DFT results

[r²SCAN] ScZrB24 (R-3m, rhombohedral): shortest B–B distance = 1.68 angstrom, minimum scandium–boron bond distance d_min = 2.75 angstrom, minimum zirconium–boron bond distance d_min = 2.75 angstrom
[HSE06] Cs2LiCrI6 (P-3m1, trigonal): computed E_gap = 1.93 eV
[r²SCAN] BaGa2TeO6 (C2/c, monoclinic): energy offset between the first and second valence bands = 0.17 eV
[r²SCAN] ScMn4P2 (P4_2/mnm, tetragonal): mean atomic volume = 13.5 A^3/atom
[r²SCAN] La2TcO5 (I4/m): conduction-band effective mass parallel to the ab plane = 8.5 m_0, electron m* (∥ c) = 6.0 m_0
[r²SCAN] BaAg6Al4 (P-6m2, hexagonal): width of the energy range where the principal components of Re ε differ in sign = 0.00 eV, mean interband ε″ (800–2500 nm) = 47
[r²SCAN] Mg2Zn3Al (R-3m, rhombohedral): E_form = -0.10 eV per atom
[HSE06] Hg2SiTe4 (I-4): computed E_gap = 1.26 eV